DFT results

Task: estimate the r2SCAN+rVV10 result for the band of the rock of NH2 bonded to Hf and Si (mixed with the twist of NH2 bonded to Hf and Si; one mode per cell) at the reacting site before the step N-HfCl3* + N2H4 → N-HfCl2(NHNH2)* + HCl (earlier: HfCl4 binds at N-H and loses Cl as HCl) on (0001) surface of β-Si3N4 bearing 6.0 NH2 and 6.0 NH per square nanometer (lateral cell size 1.5 nm²) (remark: such values missed their lab check in r2SCAN+rVV10; less sure, as it couples to atoms that were held).
Answer: harmonic wavenumber 851 cm-1

Task: estimate the PBEsol result for the band of the C-C stretch of CH bonded to two C and Ru (the lower in wavenumber of 2 such; one mode per cell) at the reacting site before the step O-H* + O-Ru(C5H5)* → (O)2Ru* + CpH (earlier: RuCp2 binds at O-H and loses Cp as CpH) on amorphous SiO2 with 4.1 OH per nm² (1.5 nm² cell) (remark: such values missed their lab check in r2SCAN+rVV10; one small patch, and a learned potential made the glass).
Answer: harmonic wavenumber 1107 cm-1

Task: estimate the r2SCAN+rVV10 result for the band of the rock of GeH2 bonded to Ge (mixed with the rock of GeH2 bonded to two Ge; one mode per cell) at the reacting site after the step Ge2H6(g) → Ge2H5* + H* (at neighbouring atoms of two dimers in one row (bare Si and bare Ge)) on bare silicon (001) surface with a 2×1 reconstruction (lateral cell size 2.4 nm²) (remark: the product may have lower forms).
Answer: harmonic wavenumber 418 cm-1 and harmonic wavenumber with D in place of H 309 cm-1

Q: What does rev-vdW-DF2 give for the band of the scissor of CH2 bonded to C and Ir (2 modes per cell) at the reacting site after the step ZnEt* → Zn* + Et* (earlier: ZnEt2 dissociates at its bond to Et) on clean (111) surface of iridium (lateral cell size 1.0 nm²) (remark: such values missed their lab check in r2SCAN+rVV10; the product may have lower forms)?
A: The harmonic wavenumber (intensity-weighted mean) is 1378 cm-1.

Task: estimate the RPBE at r2SCAN's lattice result for a vacancy of Ga next to interstitial H in CuAu-I ordered InGaAs2 (P-4m2) (In and Ga in alternate (001) planes (the real alloy is mostly random), charge -2, Cs symmetry, local vibrational mode: the highest of 3, mainly a stretch of As-H).
Answer: harmonic wavenumber (64-site cell, one k-point) 2120 cm-1

Q: What does HSE06 at r2SCAN's lattice give for the (W_Hf–Si_Hf) defect complex in ordered Hf0.5Zr0.5O2 (Pc) (polar orthorhombic phase, Hf and Zr in alternate (001) planes, charge +2, C1 symmetry, local vibrational mode: the highest of 3 found about its light atoms) (remark: its lab check passed, but had no case like this)?
A: The harmonic wavenumber (96-site cell, one k-point) is 897 cm-1.

Task: estimate the rev-vdW-DF2 result for the band of the in-plane vibration of H bonded to three Rh (the lower in wavenumber of 2 such; one mode per cell) at the reacting site before the step Me* + H* → CH4 (earlier: CH4 dissociates at a bond to H) on bare Rh(111) (1.0 nm² cell) (remark: such values missed their lab check in r2SCAN+rVV10).
Answer: harmonic wavenumber 722 cm-1

Q: What does PBEsol give for the band of the Ga-O stretch of O bonded to Ga and W (one mode per cell) at the reacting site after the step O-H* + WF6 → O-WF5* + HF on a-InGaZnO4 surface at a coverage of 6.9 OH/nm² (lateral cell size 1.2 nm²) (remark: such values missed their lab check in r2SCAN+rVV10; one small patch, and a learned potential made the glass; the product may have lower forms; less sure, as it couples to atoms that were held)?
A: The harmonic wavenumber is 444 cm-1.

Q: What does rev-vdW-DF2 give for the band of the bend of SiH bonded to three Ru (2 modes per cell) at the reacting site before the step SiH2* → SiH* + H* (earlier: SiH4 dissociates at its bond to H, then the fragment gives H to the face) on clean (0001) surface of ruthenium (lateral cell size 1.0 nm²) (remark: such values missed their lab check in r2SCAN+rVV10; one H had left the Si atom beforehand, which the equation doesn't show)?
A: The harmonic wavenumber (intensity-weighted mean) is 478 cm-1.

Q: What does PBEsol give for the band of the rock of CH3 bonded to N (the 3rd highest in wavenumber of 4 such; one mode per cell) at the reacting site before the step NMe2* → NMe* + CH3* (earlier: NMe2 is adsorbed alone) on clean (110) surface of molybdenum (lateral cell size 1.1 nm²) (remark: such values missed their lab check in r2SCAN+rVV10)?
A: The harmonic wavenumber is 1023 cm-1.

Q: What does r2SCAN+rVV10 give for a gain peak (mostly the C-H stretch of CH bonded to two C and Hf; the lower in wavenumber of 2 such) in the infrared difference spectrum (after less before, reacting groups only, field normal to the surface, 20 cm-1 line width) of the step O-H* + HfCp2Cl2 → O-Hf(C5H5)2Cl* + HCl on hydroxyl-terminated monoclinic HfO2(-111) with 2.3 terminal and 2.3 bridged OH per nm² (lateral cell size 1.3 nm²) (remark: such values missed their lab check in r2SCAN+rVV10; other bonds also changed, which the equation doesn't show; the product may have lower forms)?
A: The harmonic wavenumber is 3202 cm-1.

Q: What does PBEsol at r2SCAN's lattice give for the (N_i–Sc_Ga) defect complex in wurtzite gallium mononitride (charge 0, C1 but nearly Cs symmetry, local vibrational mode: the 3rd highest of 3, in a phonon gap) (remark: its lab check passed, but had no case like this)?
A: The harmonic wavenumber is 388 cm-1.

Q: What does r2SCAN+rVV10 give for the band of the Hf-Cl stretch of Cl bonded to Hf (mixed with the antisymmetric Zn-O stretch of O bonded to Hf and three Zn; one mode per cell) at the reacting site after the step HfCl4 → HfCl3* + Cl* on bare wurtzite-type ZnO(10-10) (lateral cell size 1.3 nm²) (remark: such values missed their lab check in r2SCAN+rVV10; the product may have lower forms; less sure, as it couples to atoms that were held)?
A: The harmonic wavenumber is 382 cm-1.

Task: estimate the PBEsol at r2SCAN's lattice result for the (V_C–Si_C) defect complex in 4H-carborundum (4H polytype, charge -1, C1 symmetry, local vibrational mode: the 2nd highest of 2, in a phonon gap) (remark: its lab check passed, but had no case like this).
Answer: harmonic wavenumber 633 cm-1

Q: What does PBEsol at r2SCAN's lattice give for Mo on In's site next to interstitial O in bixbyite In2O3 (Ia-3) (charge 0, C1 symmetry, local vibrational mode: the highest of 6) (remark: its lab check passed, but had no case like this)?
A: The harmonic wavenumber is 766 cm-1.

Task: estimate the RPBE at r2SCAN's lattice result for the (H_i–H_i) defect complex in rhombohedral lanthanum aluminium oxide (R-3c) (charge +2, Ci symmetry, local vibrational mode: the 2nd highest of 5, shared by the defect's H and H).
Answer: harmonic wavenumber 3255 cm-1